| Crystal | Symmetry | Theory | Remark | Result |
|---|---|---|---|---|
| BaAg2SnS4 | I222, no. 23 | DFT-HSE06 | - | electron complexity factor (HSE06) 1; HSE06 electron effective mass along the lightest direction 0.22 mₑ; me* (HSE06, heaviest direction) 0.46 mₑ; HSE06 minimum direct CB1–CB2 splitting near the CBM 1.58 eV; assured electron complexity factor (HSE06) 1; assured electron DOS mass mde calculated with the HSE06 hybrid functional 0.32 mₑ |
| KTlCl4 | I4_1/a, no. 88 | DFT-HSE06 | - | electron complexity factor (HSE06) 0.9; HSE06 electron effective mass along the lightest direction 0.638 mₑ; me* (HSE06, heaviest direction) 0.85 mₑ; HSE06 minimum direct CB1–CB2 splitting near the CBM 0.79 eV; assured electron complexity factor (HSE06) 0.9; assured electron DOS mass mde calculated with the HSE06 hybrid functional 0.66 mₑ |
| BaIn2Te4 | Cccm | DFT-HSE06 | - | electron complexity factor (HSE06) 0.9; HSE06 electron effective mass along the lightest direction 0.27 mₑ; me* (HSE06, heaviest direction) 0.34 mₑ; HSE06 minimum direct CB1–CB2 splitting near the CBM 0.80 eV; assured electron complexity factor (HSE06) 0.9; assured electron DOS mass mde calculated with the HSE06 hybrid functional 0.30 mₑ |
| Zn2GaO2N | Cmc2_1, no. 36 | DFT-HSE06 | - | electron complexity factor (HSE06) 1; HSE06 electron effective mass along the lightest direction 0.22 mₑ; me* (HSE06, heaviest direction) 0.23 mₑ; assured electron complexity factor (HSE06) 1; assured electron DOS mass mde calculated with the HSE06 hybrid functional 0.22 mₑ; minimum direct CB1–CB2 splitting near the CBM (HSE06, up to 5 eV) 3.88 eV |
| defect chalcopyrite zinc indium selenide | - | DFT-HSE06 | - | electron complexity factor (HSE06) 0.9; HSE06 electron effective mass along the lightest direction 0.15 mₑ; me* (HSE06, heaviest direction) 0.18 mₑ; HSE06 minimum direct CB1–CB2 splitting near the CBM 1.47 eV; assured electron complexity factor (HSE06) 0.9; assured electron DOS mass mde calculated with the HSE06 hybrid functional 0.15 mₑ |
| InAlTe2 | I4/mcm, no. 140 | DFT-HSE06 | - | electron complexity factor (HSE06) 1; HSE06 electron effective mass along the lightest direction 0.39 mₑ; me* (HSE06, heaviest direction) 0.45 mₑ; HSE06 minimum direct CB1–CB2 splitting near the CBM 1.9 eV; assured electron complexity factor (HSE06) 1; assured electron DOS mass mde calculated with the HSE06 hybrid functional 0.41 mₑ |
| BaAu2SiSe4 | I222 | DFT-HSE06 | - | electron complexity factor (HSE06) 1; HSE06 electron effective mass along the lightest direction 0.22 mₑ; me* (HSE06, heaviest direction) 0.40 mₑ; HSE06 minimum direct CB1–CB2 splitting near the CBM 1.06 eV; assured electron complexity factor (HSE06) 1; assured electron DOS mass mde calculated with the HSE06 hybrid functional 0.28 mₑ |
| In2GeS4 | C2/m, no. 12 | DFT-HSE06 | - | electron complexity factor (HSE06) 2.9; HSE06 electron effective mass along the lightest direction 0.18 mₑ; me* (HSE06, heaviest direction) 0.43 mₑ; HSE06 minimum direct CB1–CB2 splitting near the CBM 0.97 eV; assured electron complexity factor (HSE06) 2.8; assured electron DOS mass mde calculated with the HSE06 hybrid functional 0.53 mₑ |
| monoclinic Gd2MoO6 | - | DFT-HSE06 | without spin-orbit coupling | electron complexity factor (HSE06) 1.1; HSE06 electron effective mass along the lightest direction 4.88 mₑ; me* (HSE06, heaviest direction) 30.86 mₑ; HSE06 minimum direct CB1–CB2 splitting near the CBM 0.00 eV; assured electron complexity factor (HSE06) 0.5; assured electron DOS mass mde calculated with the HSE06 hybrid functional 4.86 mₑ |
| 2H-molybdenum disulfide | P6_3/mmc, no. 194 | DFT-HSE06 | - | electron complexity factor (HSE06) 14.0; HSE06 electron effective mass along the lightest direction 0.46 mₑ; me* (HSE06, heaviest direction) 2.64 mₑ; HSE06 minimum direct CB1–CB2 splitting near the CBM 0.00 eV; assured electron complexity factor (HSE06) 6.2; assured electron DOS mass mde calculated with the HSE06 hybrid functional 2.17 mₑ |
| AgCd2GaSe4 | Cm, no. 8 | DFT-HSE06 | - | electron complexity factor (HSE06) 0.9; HSE06 electron effective mass along the lightest direction 0.10 mₑ; me* (HSE06, heaviest direction) 0.16 mₑ; HSE06 minimum direct CB1–CB2 splitting near the CBM 1.35 eV; assured electron complexity factor (HSE06) 0.9; assured electron DOS mass mde calculated with the HSE06 hybrid functional 0.12 mₑ |
| stannite silver zinc tin sulfide | - | DFT-HSE06 | - | electron complexity factor (HSE06) 0.9; HSE06 electron effective mass along the lightest direction 0.18 mₑ; me* (HSE06, heaviest direction) 0.23 mₑ; HSE06 minimum direct CB1–CB2 splitting near the CBM 2.1 eV; assured electron complexity factor (HSE06) 0.9; assured electron DOS mass mde calculated with the HSE06 hybrid functional 0.19 mₑ |
| CuAu-type InGaAs2 | - | DFT-HSE06 | - | electron complexity factor (HSE06) 0.9; HSE06 electron effective mass along the lightest direction 0.04 mₑ; me* (HSE06, heaviest direction) 0.05 mₑ; HSE06 minimum direct CB1–CB2 splitting near the CBM 1.41 eV; assured electron complexity factor (HSE06) 0.9; assured electron DOS mass mde calculated with the HSE06 hybrid functional 0.04 mₑ |
| C4N6 | Cmce, no. 64 | DFT-HSE06 | - | electron complexity factor (HSE06) 0.8; HSE06 electron effective mass along the lightest direction 3.35 mₑ; me* (HSE06, heaviest direction) 3.95 mₑ; HSE06 minimum direct CB1–CB2 splitting near the CBM 0.07 eV; assured electron complexity factor (HSE06) 0.8; assured electron DOS mass mde calculated with the HSE06 hybrid functional 3.17 mₑ |
| K2CuVS4 | Fddd, no. 70 | DFT-HSE06 | - | electron complexity factor (HSE06) 1.8; HSE06 electron effective mass along the lightest direction 1.75 mₑ; me* (HSE06, heaviest direction) 17.52 mₑ; HSE06 minimum direct CB1–CB2 splitting near the CBM 0.00 eV; assured electron complexity factor (HSE06) 1.8; assured electron DOS mass mde calculated with the HSE06 hybrid functional 4.58 mₑ |
| Bi3B5O12 | Pnma | DFT-HSE06 | - | electron complexity factor (HSE06) 1.8; HSE06 electron effective mass along the lightest direction 1.40 mₑ; HSE06 minimum direct CB1–CB2 splitting near the CBM 0.00 eV; assured electron complexity factor (HSE06) 1.8; assured electron DOS mass mde calculated with the HSE06 hybrid functional 3.61 mₑ; minimum direct CB1–CB2 splitting near the CBM (HSE06, up to 5 eV) 0.00 eV |